Computed values

Formula	System	Functional	Remark	Desorption energy (E_des) of the etch product [eV]
fluorinated α-Al₂O₃(0001) with 10.2×10¹⁴ F/cm²	reaction Al(py)* + 3 F* → Al vacancy + AlF3(py)(g) (py = pyridine) at a top Al atom (originally bonded to 3 F and 3 O), restructured surface, 1.37 nm² supercell	RPBE//r2SCAN+rVV10	not checked against measurements; a state may be metastable; the starting site has a lower form; the surface has many rebuilt forms, and lower ones may exist	2.68
F-covered amorphous HfO₂ (6.7 F atoms/nm²)	reaction HfH4* → Hf vacancy + HfH4(g) at a top Hf atom (originally bonded to 5 F and 1 O), cell area 1.19 nm²	r2SCAN+rVV10	not checked against measurements; one patch of a glass that a learned potential made; the surface is metastable, as it has a lower form	5.29
fluorinated wurtzite ZnO (101̄0) surface with an F coverage of 11.9 nm⁻²	reaction Zn(NH3)2* + 2 F* → Zn vacancy + ZnF2(NH3)2(g) at a top Zn atom (originally bonded to 4 F and 1 O), cell area 1.34 nm²	ωB97M-V//r2SCAN+rVV10	not checked against measurements; the surface is metastable, as it has a lower form	3.35
α-AlF3(01-12) with one added AlF3 unit	reaction AlI3* → AlI3(g) at the added Al atom (originally bonded to 5 F), 1.92 nm² cell	ωB97M-V//r2SCAN+rVV10	not checked against measurements; a state may be metastable	2.70
β-ZrF₄(100) slab	reaction ZrI2* + 2 F* → Zr vacancy + ZrF2I2(g) at a top Zr atom (originally bonded to 6 F), cell area 1.54 nm²	rev-vdW-DF2//r2SCAN+rVV10	not checked against measurements	2.33
a-HfF₄	reaction HfH3* + F* → Hf vacancy + HfH3F(g) at a top Hf atom (originally bonded to 6 F), cell area 1.39 nm²	r2SCAN+rVV10	not checked against measurements; includes a rearrangement of the surface; one site of one small amorphous model	3.63
Ga₂O₃(010) (β phase, bare surface)	reaction Ga(OCH3)3* + 3 H* (on O) → Ga vacancy holding 3 H + Ga(OCH3)3(g) at a top Ga atom (originally bonded to 3 O), cell area 1.37 nm²	HSE06-D3(BJ)//r2SCAN+rVV10	not checked against measurements; the surface is metastable, as it has a lower form	4.94